Simulation summary

- β-ZnP2 (space group P21/c), O on P's site, site 4e at 0.08 0.74 0.89: DD-RSH-CAM ZPL for capture of a valence-band hole (initial charge state -1) 0.95 eV, Franck–Condon shift for hole capture at charge -1 0.39 eV, average phonon energy ⟨ħω⟩ for hole trapping at a defect of charge -1 23 meV, lower bound on the HR factor for hole capture at charge -1 17.3, classical NMP hole-capture barrier (initial charge state -1) 0.20 eV, peak emission energy E$_{em}$ for hole capture at charge -1 (if radiative) 0.56 eV
- cesium tetrathioarsenate (space group Pnma, #62), N atom occupying a S lattice site (NS), growth environment most conducive to this defect, lattice site 4c (0.21, 0.25, 0.75): r2SCAN+rVV10 with HSE06 band edges formation energy in the +2 charge state with the Fermi level at the valence band maximum 1.72 eV, formation energy in the +1 charge state with the Fermi level at the valence band maximum 1.96 eV, formation energy in the 0 charge state with the Fermi level at the valence band maximum 3.06 eV, formation energy in the -1 charge state with the Fermi level at the valence band maximum 5.12 eV
- hafnium germanate (space group I4$_{1}$/a, #88), (001) face, outermost layer 2 O, subsurface HfGe, from the bulk band edges: r²SCAN valence band maximum below the vacuum level 8.1 eV
- La$_{3}$MgAlS$_{7}$ (space group P6$_{3}$, #173), Zr atom occupying a La lattice site (ZrLa), at the allowed chemical potentials that minimize its formation energy: r2SCAN with HSE06 band edges energy of defect formation with the Fermi level at the gap centre 0.92 eV
- chalcopyrite Ga$_{0.5}$Al$_{0.5}$N, Ga vacancy defect (VGa): r2SCAN with HSE06 band edges transition level ε(-3/-2) measured from the VBM 3.16 eV, transition level ε(-3/-2) measured down from the CBM 1.07 eV
- Al2Se3 (space group Cc), (010) surface, ending in Al over AlSe3, from the bulk band edges: r²SCAN EA 3.4 eV
- Ca$_{2}$FeO$_{3}$Cl (space group P4/nmm, #129), (102) face, outermost layer half a layer of Cl, subsurface O, Fe, Ca, O, O, Cl, Ca, Ca, half a layer of Cl and O, from the bulk band edges: HSE06 valence band maximum below the vacuum level 6.6 eV
- Ho$_{2}$CdGe$_{2}$ (space group P4/mbm, #127), (110) face, outermost layer half a layer of Cd, subsurface Ho: r²SCAN shift of the outer Cd atoms toward the vacuum, relative to the slab midplane -0.04 Å
- BiCoSeO6 (space group P-31c), (10-12) surface, ending in 3 O over O: r2SCAN+U surface energy σ 0.9 J m⁻²
- lanthanum oxytelluride (space group I4/mmm, #139), Te vacancy defect (VTe), at the allowed chemical potentials that minimize its formation energy: r2SCAN with HSE06 band edges (remark: further charges may be stable) energy of defect formation with the Fermi level at the gap centre -0.95 eV
- cadmium cyanamide (space group R$\bar{3}$m, #166), Cd on the N site (CdN): r2SCAN with HSE06 band edges (remark: further charges may be stable) transition level ε(-3/-1) measured from the VBM 3.58 eV, transition level ε(-3/-1) measured down from the CBM 0.05 eV
- AgCuCdSiTe$_{4}$ (space group I$\bar{4}$, #82), Te vacancy defect (VTe): HSE06 transition level ε(-2/0) measured from the VBM 1.10 eV, transition level ε(-2/0) measured down from the CBM 0.07 eV